Calculations on WNi$_8$ (I4/mmm, No. 139) with r2SCAN+rVV10 yield a formation energy of -0.01 eV per atom.
With r2SCAN meta-GGA, we obtain for ZrSiC2 (P3m1) (+1.5% biaxial strain in the (0001) plane) a theoretical smallest direct gap of 0.777 eV.
Calculations on PbHg$_4$SeTe$_4$ (Imm2, No. 44) with r2SCAN-L yield a volume of 37.3 Å³ per atom.
Calculations on Rb$_3$K$_2$AuSb$_2$ (R-3m, No. 166) with PET-OMAD-S (machine-learned potential) yield a lowest optical phonon at the zone centre (negative if imaginary) of 36.01 cm⁻¹.